Calculated properties

rev-vdW-DF2 run on atomic C on C-precovered Mo(110) (8.9 C/nm²), in-plane cell area 1.12 nm² (remark: the surface itself rearranges; the layer rearranges into a higher form than its reference, and a lower one may exist; the layer has a lower arrangement that the search missed; may include a further rebuilding of the surface) finished: q_Bader(ads) = -1.27 e, change in work function due to adsorption = -0.01 eV, highest adsorbate normal-mode frequency (harmonic approximation) = 560 cm⁻¹
r²SCAN+rVV10 run on HfCp2Cl2 adsorbed on α-cristobalite SiO2(101) with 4.9 single silanols per nm², adsorbed without dissociation, 0.61/nm² finished: total Bader charge summed over the adsorbate atoms, net of nuclear charge = 0.06 e, adsorbate-induced shift of the vacuum level = -0.22 eV